Computed values

Crystal & Symmetry & Functional & Result \\
\hline
Zn3O2S & Pmc21 & r2SCAN+rVV10 & calculated band-gap energy 1.6 eV \\
pyrochlore Ca₂Ru₂O₇ & - & r²SCAN & stabilization energy of the most stable spin configuration found, collinear or not, relative to the trial's own configuration 0.0 meV per magnetic atom; energy lowering due to spin noncollinearity with the structure frozen 0.0 meV per magnetic atom; noncollinear (NCL) energy gain ΔE vs. the lowest collinear (CL) state 0.0 meV per magnetic atom; energy gain of noncoplanar order over the lowest coplanar or collinear state 0.0 meV per magnetic atom; energy gain of the most stable spin configuration, collinear or otherwise, over ferromagnetic alignment 134 meV per magnetic atom; μ₀M (noncollinearity allowed) 0.00 T \\
orthorhombic LiHoCdP₂ & Pnma & r²SCAN & ρ 5.65 g/cm³; decomposition energy ΔEd (compound minus competing phases) 158 meV/atom \\
Ti2OSe2 & I4/mmm & r2SCAN+rVV10 & maximum local moment m_max 0.47 μB; Js 0.00 T; unsigned degree of spin polarisation at EF 0.00 %; min(E_non-FM) − EFM -17 meV per magnetic atom \\